Within r²SCAN+U+rVV10 shifted to the HSE06 gap, iron(II) chloride (C2/m, no. 12) is found to have an energy at which direct absorption first reaches 1 per micrometre of 3.64 eV, a calculated absorption onset relative to the band gap of 0.61 eV, an energy at which direct absorption first reaches 10 per micrometre of 5.24 eV, a 589 nm absorption coefficient due to k-conserving transitions of 0.00 per μm and an ideal PCE at 0.5 μm absorber thickness (direct transitions only) of 1.3 %.
CdCoTeO6 (P-31c, no. 163) was studied in r²SCAN+U shifted to the HSE06 gap, where its energy at which direct absorption first reaches 1 per micrometre equals 2.80 eV, its calculated absorption onset relative to the band gap equals 0.08 eV, its energy at which direct absorption first reaches 10 per micrometre equals 3.11 eV, its 589 nm absorption coefficient due to k-conserving transitions equals 0.00 per μm and its ideal PCE at 0.5 μm absorber thickness (direct transitions only) equals 7.1 %.